Computed values

PET-OMat-S (machine-learned potential) predicts that Co2Cu5 (Immm) has a formation energy of 0.14 eV per atom.

HISS gives the (1 1 0) ThIrBi surface (F-43m) (slab thickness = 7.2 Å) (remark: doubtful: the k-points may have missed a band edge, or a crossing of bands) a calculated smallest direct gap of 0.184 eV.

r2SCAN+SOC gives Ba15ZrCa8Au8 (I4mm) a density of states within about 0.4 eV of the Fermi level of 0.976 states/eV per atom.

SCAN+rVV10 gives Al substituting for Si (site 4 of 5) in GeSi5C6 (Cm) (6.67% Al) a density of states within about 0.4 eV of the Fermi level of 0.062 states/eV per atom.

PET-OMat-S (machine-learned potential) gives Sc5S6 (C2/m) a formation energy of -1.96 eV per atom.

optB88-vdW gives the point defect W_{Ta} in hexagonal TaB2 (1 out of 8) (remark: doubtful: it includes the strain energy of another functional's geometry) a substitution energy of 1.77 eV.

r²SCAN predicts that Sr2CuP2O8 (C2/m) (remark: not the ground state) has a largest spin moment on one atom of 0.700 μB.

AM05 predicts that Sc4P3Te (P63/mmc) has a formation energy of -1.50 eV per atom.

r2SCAN+SOC gives the (1 0 0) La3Si2C2 surface (I4/mmm) (slab thickness = 5.7 Å) (remark: doubtful: it includes the strain energy of another functional's geometry) a surface energy of 1.34 J/m².

HSE predicts that the (10-10) Mn3Rh2Pt surface (P-3m1) (slab thickness = 7.4 Å) (remark: doubtful: it includes the strain energy of another functional's geometry) has a surface energy of 2.05 J/m².

r2SCAN+rVV10 gives rock-salt NbC (Fm-3m) a density of states within about 0.4 eV of the Fermi level of 0.352 states/eV per atom.

HSE gives the (0 0 1) TaNiGe surface (Pnma) (slab thickness = 10.7 Å) (remark: doubtful: it includes the strain energy of another functional's geometry) a surface energy of 2.75 J/m².

TASK gives the point defect S_{Se} in a sheet of Ta2BSe2 (1 out of 14) a density of states within about 0.4 eV of the Fermi level of 0.274 states/eV per atom.

HSE predicts that the point defect W_{Al} in MgAl2O4 (Cmcm) (1 out of 12) has a lattice constant a of 2.804 Å, a lattice constant b of 9.240 Å, a lattice constant c of 9.436 Å, a mean distance from the doped site to its 6 nearest neighbours of 2.075 Å and a change in volume per atom of 2.873 %.

DFT-LDA predicts that the (1 1 0) B2 ScAg surface (Pm-3m) (slab thickness = 9.6 Å) (remark: doubtful: it includes the strain energy of another functional's geometry) has a surface energy of 1.50 J/m².

DFT-LDA gives the (1 0 1) Ti2Ag surface (I4/mmm) (slab thickness = 11.3 Å) a density of states within about 0.2 eV of the Fermi level of 1.132 states/eV per atom.

HSE gives the (11-20) surface of RaCa2As2 (P-3m1) (4.9 Å film) an electron affinity of 2.16 eV.

r²SCAN gives ordered Sn0.5Ge0.5 (C2/m) a shortest distance between two atoms of 2.585 Å.

BLYP predicts that the point defect La_{Y} (next to 3 Ca, 12 Mg and 1 Y) in CaMg8Y3 (P3m1) (1 out of 9) (remark: doubtful: it includes the strain energy of another functional's geometry) has a substitution energy of -0.11 eV.

SevenNet-0 (machine-learned potential) predicts that the point defect Zn_{Pt} in NbPtSi (Pnma) (1 out of 8) has a substitution energy of 1.42 eV.

GGA-PBEsol gives the (100) surface of CaMg2Zn9 (C2/m) (8.5 Å film) a density of states within about 0.2 eV of the Fermi level of 0.377 states/eV per atom.

r²SCAN predicts that Hf8C4N (R-3m) has a lattice constant a of 6.534 Å and a lattice constant c of 15.81 Å.

r²SCAN gives KMnSbI6 (P312) a magnetic moment of 0.56 μB per atom.

DFT-LDA predicts that the point defect Zr_{i}⁰ in Zr3TiWSi3 (P-6c2) (vs. pure elements, 32 atoms/cell) (remark: doubtful: it includes the strain energy of another functional's geometry) has a formation energy of 2.85 eV.

r2SCAN+rVV10 predicts that VZn3Pt5 (Imm2) has a density of states within about 0.4 eV of the Fermi level of 0.605 states/eV per atom.

r²SCAN predicts that the point defect As_{Se} (next to 2 Mo and 1 Zr) in a sheet of ZrMoSe4 (1 out of 24) (remark: doubtful: a missing or small moment may come from starting with too little spin, or none) has a work function of 5.50 eV.

GGA-PBEsol predicts that the (11-20) CaLaAsSe surface (R3m) (slab thickness = 8.6 Å) has a surface energy of 0.99 J/m².

r²SCAN gives LaFeAl11 (P-1) a density of states within about 0.4 eV of the Fermi level of 0.434 states/eV per atom.

r²SCAN predicts that the point defect Sb_{Cd} (site 5 of 5) in Cd5Zn3S6Te2 (R3m) (1 out of 15) has a net spin moment of the cell of 1 μB and a largest spin moment on one atom of 0.324 μB.

r²SCAN predicts that the point defect Vac_{La}⁰ in LaPt2Ag3 (P6/mmm) (36-atom supercell) has a density of states within about 0.4 eV of the Fermi level of 0.323 states/eV per atom.

BEEF-vdW predicts that the point defect P_{Te} in La3Te2S (P-3m1) (1 out of 8) has a density of states within about 0.4 eV of the Fermi level of 0.723 states/eV per atom.

r2SCAN+D3(BJ) gives the point defect Bi_{Nb} in TaNbMo2S8 (Pmm2) (1 out of 4) a lattice constant a of 3.290 Å, a lattice constant b of 12.13 Å, a lattice constant c of 5.681 Å, a mean distance from the doped site to its 6 nearest neighbours of 2.678 Å and a change in volume per atom of 2.412 %.